{"compound": "cubic iron hafnium telluride (FeHfTe)", "space_group": "F-43m, No. 216", "method": "r2SCAN+rVV10", "E_f [eV atom⁻¹]": -0.4}
{"compound": "monoclinic cesium vanadium oxide (Cs3VO4)", "space_group": "P21/m, No. 11", "method": "r²SCAN", "E_f [eV atom⁻¹]": -2.4}
{"compound": "rhombohedral C2LiSi2", "space_group": "R-3m, No. 166", "method": "r²SCAN", "E_f [eV atom⁻¹]": -0.2}
{"compound": "tetragonal Sb3Te5Y4", "space_group": "P-4m2, No. 115", "method": "r2SCAN+rVV10", "E_f [eV atom⁻¹]": -1.3}
{"compound": "monoclinic ordered K0.75Li0.25Si", "space_group": "P21/c, No. 14", "method": "r²SCAN", "E_f [eV atom⁻¹]": -0.2}
{"compound": "berlinite (AlO4P)", "experimental value": "formation enthalpy -1692 kJ/mol, or -2.9227 eV/atom (berlinite, 298 K)", "method": "r²SCAN", "E_f [eV atom⁻¹]": -2.8}
{"compound": "cubic intermetallic MnCo", "space_group": "Pm-3m, No. 221", "method": "r²SCAN", "E_f [eV atom⁻¹]": -0.1}
{"compound": "rhombohedral CaN2O2Sc3", "space_group": "R-3m, No. 166", "method": "r²SCAN", "E_f [eV atom⁻¹]": -2.7}